{"formula": "Li2Cu2NCl", "sg": "No. 71", "case": "under biaxial strain of +0.5% in the (010) plane", "xc": "SevenNet-l3i5 (machine-learned potential)", "ΔE vs. the undeformed cell [meV/atom]": 0.163, "direction-averaged in-plane stress σip (positive for tension) [GPa]": 0.325}
{"formula": "ScInGa2O6", "sg": "R3", "case": "+2% uniaxial strain along [1-100], other dimensions held", "xc": "SevenNet-0 (machine-learned potential)", "ΔE vs. the undeformed cell [meV/atom]": 3.889, "uniaxial stress (tension positive) [GPa]": 5.420}